{"formula": "zinc-blende CdTe", "sg": "F-43m", "case": "Pd on Cd's site, net spin 2 μB at charge 0 and 1 μB at charge -1", "xc": "DD-r2SCAN", "remark": "such values missed their lab check", "relaxation energy (charge 0, from the geometry of charge -1) [eV]": 0.20, "Huang Rhys factor (charge 0, from the geometry of charge -1)": 25, "effective phonon energy (charge 0, along the 0/-1 configuration coordinate) [meV]": 7, "relaxation energy (charge -1, from the geometry of charge 0) [eV]": 0.20, "Huang Rhys factor (charge -1, from the geometry of charge 0)": 26, "effective phonon energy (charge -1, along the 0/-1 configuration coordinate) [meV]": 7}
{"formula": "gas-phase dissociation Hf(NMe2)3(SMe) → Hf(NMe2)3 + SMe", "xc": "ωB97M-V//ωB97X-D3(BJ)", "remark": "not checked against measurements", "bond dissociation energy at 0 K [eV]": 4.14}
{"formula": "alpha-BeO", "case": "substitutional silver impurity at the beryllium site", "xc": "r2SCAN with HSE06 band edges", "remark": "a further charge may be stable; the carriers may be the host's own; a charge may not be stable; this method missed its lab check", "highest stable charge [e]": 2}
{"formula": "cubic Ta", "sg": "Im-3m, cubic", "case": "randomly distributed F interstitials, 12.0 per 100 lattice sites", "xc": "r2SCAN on PBEsol geometries", "remark": "not fully relaxed", "rough share of the projected density of states at the Fermi level (on Ta) [%]": 99, "rough share of the projected density of states at the Fermi level (on F) [%]": 1}
{"formula": "6-atom Pt cluster on θ-TaN(0001) with a full layer of NH in the sites of the next N", "case": "lowest form found, unreacted with the surface", "xc": "PBEsol", "remark": "the same calculation in r2SCAN+rVV10 missed its lab check; a larger cell may hold a lower, longer shape; rests on an intact structure that is metastable against reacting with the surface; the program warned about an electronic state; an idealized termination", "binding energy per atom against free atoms (positive if bound) [eV]": 4.16}
{"formula": "monoclinic ZrO2", "sg": "P21/c", "case": "interstitial C, net spin 1 μB at charge -1 and 0 μB at charge -2, in a metastable form at charge -1", "xc": "DD-r2SCAN", "remark": "one charge is never the lowest (negative U); such values missed their lab check", "emission width at 0 K (electron capture at charge -1) [eV]": 0.54}
{"formula": "hexagonal La2O3", "sg": "P-3m1, trigonal", "case": "substitutional cobalt impurity at the lanthanum site, charge 0, spin 2, about Cs symmetry, nucleus: La with 7 O at 2.36 to 2.73 Å, 3.9 Å from the atom with the most spin, mean of 2 alike", "xc": "r2SCAN on HSE06 geometries", "net spin on the atom (in its Voronoi cell) [electrons]": 0.005}
{"formula": "MFM capacitor of tetragonal (P4mm) PbTiO3 (001) with its Ru-terminated RuAl(001) top and bottom electrodes shorted", "case": "16 cation planes thick, ending in TiO2 below and PbO above, CsCl-type RuAl strained to fit the film, abrupt single-domain model, polarized away from the top interface", "xc": "RPBE on r2SCAN+rVV10 geometries", "remark": "not checked against measurements; the electrode is strained by up to 8.0%; carriers spilled into the film in r2SCAN+rVV10, so barriers and fields reflect a pinned band edge, not the interface", "out-of-plane electric field in the film (negative if it opposes the polarization) [MV/cm]": -1.7}
{"formula": "dissociation of adsorbed Si3H8 into adsorbed SiH3SiHSiH3 and adsorbed H on Si-terminated MnP-type RhSi(011) (axes b < a < c) precovered with 12.6 Si atoms/nm²", "case": "1.58 nm² cell", "xc": "harmonic transition-state theory on RPBE//rev-vdW-DF2", "remark": "the search may have missed a lower arrangement of the layer; the reactant is unbound in this method, so this means little", "log10 of the forward rate constant in s⁻¹ (200 °C)": 9.2, "log10 of the forward rate constant in s⁻¹ (300 °C)": 9.7, "log10 of the forward rate constant in s⁻¹ (400 °C)": 10.0}
{"formula": "migration of niobium in the plane of the coincidence interface between Ir(111) and the Ti-terminated (111) face of TiN", "case": "matched at 16:13 surface cells, rotated by 13.9°, TiN strained by 0.8% and 0.8%", "xc": "RPBE", "remark": "the same calculation in r2SCAN missed its lab check; an idealized interface", "energy of the substitutional Nb above the most stable state of Nb there [eV]": 0.00}
{"formula": "amorphous Ga-Zn oxide (Ga:Zn = 5:1)", "case": "O atom (bonded to 3 Ga at 1.84 to 1.96 Å), defect-free, quenched sample 8", "xc": "LAK on r2SCAN geometries", "remark": "such values missed their lab check; a learned potential made the glass", "quadrupole coupling C_Q of ¹⁷O [MHz]": 4.47}
{"formula": "pristine aluminum (111) substrate", "case": "N atom (bonded to 2 C and Si, and to Al of the surface) of intact adsorbed SiH3(NMe2), coverage 0.91 per nm²", "xc": "PBEsol ΔSCF on r2SCAN+rVV10 geometries", "remark": "its lab check passed, but had no case like this", "core-level N 1s binding energy (from the Fermi level, calibrated to one measured line) [eV]": 400.28}
{"formula": "rupture of the Si–O linkage of Si(OSiH3)2(OH)-OH (a molecular model of SiO2) on attack by HF together with HCl in water", "case": "3 further explicit waters, etchant at 1 mol/L, its parts already together, associative path", "xc": "LC-ωPBE-D3(BJ)/SMD//B3LYP-D4", "remark": "this method missed its lab check; the change with temperature is unreliable", "log10 of the Eyring rate per bond in s⁻¹ (80 °C, 1 mol/L of preassociated etchant)": 1.9}
{"formula": "diamond cubic Si", "sg": "Fd-3m, cubic", "case": "pair made of a chromium interstitial and a substitutional zinc dopant, charge -1, spin 5/2, about C3v symmetry, nucleus: Cr with 1 Zn at 2.48 Å and 9 Si at 2.51 to 2.78 Å, part of the defect and with the most spin", "xc": "HSE06", "net spin on the atom (in its Voronoi cell) [electrons]": 3.941, "net s spin on the atom (in its PAW sphere) [electrons]": 0.035, "net p spin on the atom (in its PAW sphere) [electrons]": 0.041, "net d spin on the atom (in its PAW sphere) [electrons]": 3.681}
{"formula": "aqueous Zr–O hydrolysis (cluster: Zr(OH)3-OZr(OH)3, model for: ZrO2, reagent: H2O, assisting species: NH3)", "case": "3 further explicit waters, etchant at 1 mol/L, hydrolysis", "xc": "ωB97M-V/C-PCM//B3LYP-D4", "remark": "this method missed its lab check; includes the metal's uptake of water; the metal may hold too few waters; forms with a further bridge, which can be much lower, were left out", "Gibbs energy of the reactant complex relative to the separated reactants (25 °C) [kJ/mol]": -142.8, "Gibbs energy of the product complex relative to the separated reactants (25 °C) [kJ/mol]": -86.9}
{"formula": "HfO2/SiO2 on Si(001)", "case": "added O atom (bonded to 2 Si at 1.61 Å with an angle of 166°; 6.5 Å into the Si from the Si/SiO2 interface at the channel's upper face) at interstitial O (charge 0; 6.5 Å into the Si from the Si/SiO2 interface at the channel's upper face) in a stack", "xc": "PBEsol ΔSCF on HSE06 geometries", "remark": "atoms' shifts narrowly missed their lab check; one small model of the interface; includes this model's interface dipole", "core-level O 1s binding-energy shift (relative to the mean line inside the amorphous SiO2 on the channel's upper face without the defect) [eV]": -1.50, "initial-state part of the O 1s shift (relative to the mean line inside the amorphous SiO2 on the channel's upper face without the defect) [eV]": -0.29, "final-state (screening) part of the O 1s shift (relative to the mean line inside the amorphous SiO2 on the channel's upper face without the defect) [eV]": -1.21}
{"formula": "O_i near the Al2O3/Al0.25Ga0.75N(0001) interface", "case": "4.8 Å into the Al0.25Ga0.75N from interface 1, the Ga face, (0001), of Al0.25Ga0.75N against Al2O3, bonded to 2 Al + 2 Ga at charge +2, bonded to 3 Al at charge -2", "xc": "HSE06", "remark": "one site in one model; a metastable level; includes a wider rearrangement of the stack; the defect moves or rebonds away from this site; this method missed its lab check", "transition level above valence band of Al0.25Ga0.75N (+2/+1) [eV]": 1.43, "transition level below conduction band of Al0.25Ga0.75N (+2/+1) [eV]": 2.29, "transition level above valence band of amorphous Al2O3 (+2/+1) [eV]": 1.64, "transition level below conduction band of amorphous Al2O3 (+2/+1) [eV]": 3.80, "transition level above valence band of Al0.25Ga0.75N (+1/0) [eV]": 0.96, "transition level below conduction band of Al0.25Ga0.75N (+1/0) [eV]": 2.75}
{"formula": "CH3OH adsorbed on Ru(0001) precovered with 1.3 dmbd per nm²", "case": "1.59 nm² cell, dmbd: 2,3-dimethylbutadiene", "xc": "rev-vdW-DF2", "remark": "this method missed its lab check on clean surfaces; the clean surface's cell may differ in width", "change in adsorption energy from the clean surface (positive if weaker) [eV]": 0.12}
{"formula": "gaseous Cu(NEt2)", "case": "name: (diethylamido)copper", "xc": "G0W0@ωB97X-D3(BJ)//ωB97X-D3(BJ)", "remark": "not checked against measurements", "binding energy of occupied level 7 (counted from the highest, with levels of like energy grouped) [eV]": 11.8, "binding energy of occupied level 8 (counted from the highest, with levels of like energy grouped) [eV]": 12.7, "binding energy of occupied level 9 (counted from the highest, with levels of like energy grouped) [eV]": 13.6, "binding energy of occupied level 10 (counted from the highest, with levels of like energy grouped) [eV]": 14.0, "binding energy of occupied level 11 (counted from the highest, with levels of like energy grouped) [eV]": 14.8, "binding energy of occupied level 12 (counted from the highest, with levels of like energy grouped) [eV]": 15.3}
{"formula": "HfZrO4", "sg": "Pc", "case": "Al on Hf's site next to N on O's site, polar orthorhombic phase, Hf and Zr in alternate (001) planes, charge -1, spin 1/2, on the O site with 2 Hf and 1 Zr at a mean 2.11 Å, about C1 symmetry, nucleus: Hf with 6 O at 2.02 to 2.32 Å and 1 N at 2.23 Å, 2.23 Å from the atom with the most spin", "xc": "r2SCAN on HSE06 geometries", "remark": "this charge is never the stable one", "net spin on the atom (in its Voronoi cell) [electrons]": -0.008}
{"formula": "an adatom of Cl on free-standing monolayer GeSe (puckered)", "xc": "HSE06", "remark": "such sites, shapes and spins missed their lab check", "height of the Cl atom above the sheet's outer atomic plane (charge 0) [Å]": 2.26, "Bader charge of the Cl atom (charge 0) [e]": -0.58, "net spin moment (charge -1) [μB]": 0.0, "distance from the Cl atom to its nearest neighbour, Ge (charge -1) [Å]": 2.29, "height of the Cl atom above the sheet's outer atomic plane (charge -1) [Å]": 2.72, "Bader charge of the Cl atom (charge -1) [e]": -0.66}
{"formula": "perovskite PbTiO3 with 4 Ti replaced by Zr in a supercell of 8 formula units", "case": "one quasi-random cell, stress-free, space group Cc", "xc": "r2SCAN+rVV10", "remark": "not checked against measurements", "share of O in the valence band edge": 0.67, "share of Pb in the valence band edge": 0.31, "share of Ti in the conduction band edge": 0.81, "share of O in the conduction band edge": 0.10, "share of Zr in the conduction band edge": 0.06}
{"formula": "amorphous In-Ga-Zn oxide (In:Ga:Zn = 2:1:3)", "case": "In atom (bonded to 5 O; 2.97 Å from the defect) at an O vacancy (charge 0; the missing O was bonded to 2 In and 1 Zn; nearest metals In at 2.0 Å, Zn at 2.3 Å, In at 2.6 Å, Zn at 2.6 Å and In at 3.0 Å)", "xc": "r2SCAN", "remark": "not checked against measurements; a learned potential made the glass; it may ionize in a larger cell; with the core hole its sign may differ", "initial-state In 1s binding-energy shift (relative to its element's mean in the defect-free film) [eV]": 0.21, "initial-state In 1s binding-energy shift (relative to the same atom without the defect) [eV]": 0.10}
{"formula": "monoclinic Al7BN8", "sg": "Cm, monoclinic", "case": "substitutional erbium impurity at the aluminum site, an ordered alloy, on the 4b site with 4 N neighbours at a mean 1.90 Å", "xc": "HSE06", "remark": "the carriers may be the host's own; the host's gap may be too narrow; 4f levels left out", "transition level above valence band (+2/0) [eV]": 1.09, "transition level below conduction band (+2/0) [eV]": 3.96}
{"formula": "gaseous Co(OAc)3", "case": "name: tris(acetato)cobalt", "xc": "ωB97M-V//ωB97X-D3(BJ)", "remark": "not checked against measurements", "adiabatic electron affinity [eV]": 3.20}
{"formula": "O vacancy with added 2 H near the interface of amorphous Al2O3 on ZnO(11-20)", "case": "0.5 Å into the amorphous Al2O3 from interface 1", "xc": "r2SCAN", "remark": "one site in one model; a lower structure may be missing; not checked against measurements", "binding energy (positive if bound) relative to 2 free H atoms (charge +2 before and after) [eV]": 5.38, "binding energy (positive if bound) relative to 2 free H atoms (Fermi level at mid-gap of ZnO) [eV]": 5.38, "binding energy (positive if bound) relative to 2 free H atoms (Fermi level at the CBM of ZnO) [eV]": 5.38}
{"formula": "CH3OH* + F* → CH3O* + HF* on Ir(211) predosed to 12.8 F per nm²", "case": "1.09 nm² cell", "xc": "optB88-vdW//rev-vdW-DF2", "remark": "the same calculation in rev-vdW-DF2 missed its lab check on clean surfaces' barriers; the layer rearranges into a higher form than its reference, and a lower one may exist; the top lies below the separated reactants or products", "activation barrier from the separately adsorbed reactants [eV]": 0.62}
{"formula": "GaN(10-10):NH2,H (one NH2 per top Ga, one H per top N) with 4.1 NH2 nm⁻² → F", "case": "reaction NH2(surface) + 1/2 F2(g) → F(surface) + 1/2 N2(g) + H2(g), 0.99 nm² cell", "xc": "HSE06//r2SCAN+rVV10", "remark": "not checked against measurements", "mean reaction energy (from zero up to this coverage) [eV]": -2.69}
{"formula": "VN", "sg": "P-6m2", "case": "Ge on N's site, rich limits set by the pure elements or spontaneous vacancies, ignoring other compounds", "xc": "r2SCAN", "remark": "not checked against measurements", "solution energy (V-rich, Ge from bulk Ge) [eV]": 5.23, "solution energy (N-rich, Ge from bulk Ge) [eV]": 7.94}
{"formula": "BCl3 on a hydroxylated MgO(111) slab, bridging OH density 13.1 nm⁻²", "case": "coverage 1.09 per nm², intact", "xc": "ωB97M-V//r2SCAN+rVV10", "remark": "not checked against measurements; a bond of the surface opens", "adsorption energy (negative if bound) [eV]": -1.85}
{"formula": "reaction [Ce(C5H7O2)(H2O)7]²⁺ + C5H7O2⁻ ⇌ [Ce(C5H7O2)2(H2O)4]⁺ + 3 H2O in aqueous solution", "case": "ligand, in any protonation state: acetylacetonate", "xc": "PBE0-D3(BJ)/SMD//B3LYP-D4 with no outer waters", "remark": "the same calculation in ωB97M-V/SMD missed its lab check; the method's mean absolute error on like measurements is 10.0 log units", "log10 of the binding constant at 25 °C": 11.5}
{"formula": "aqueous cleavage of the Ge-O bond of Ge(GeH3)2(OH)-OGeH3 (a cluster model of germanium's native oxide) by HF with H3O⁺", "case": "3 further explicit waters, etchant at 1 mol/L, its parts already together, an alternative to the lowest path found, associative path", "xc": "r2SCAN-D4/SMD//B3LYP-D4", "remark": "this method missed its lab check", "Gibbs energy barrier at 25 °C (largest rise from the reactants or any minimum reached first) [kJ/mol]": 20.3}